DFT results

DFT-PBE gives the (11-20) surface of NaNbO3 (space group R3c) (8.1 Å film) an IP of 7.1 eV.
HSE06@PBE predicts that orthorhombic Ga$_{3}$As$_{2}$Sb(010) (space group No. 44) (18.5-Å-thick slab) has an IP of 4.9 eV.
WC predicts that cubic TbN(001) (space group No. 225) (4.9-Å-thick slab) has a near-Fermi-level density of states (DOS, window half-width ≈ 0.2 eV) of 4.236 states/eV per atom, a spin polarisation in the vicinity of the Fermi level of -98.77 % and a largest atomic spin magnetic moment of 5.931 μ_B.
DFT-PBEsol gives M'-type TaLuO$_{4}$ a heat of formation of -3.3 eV atom⁻¹.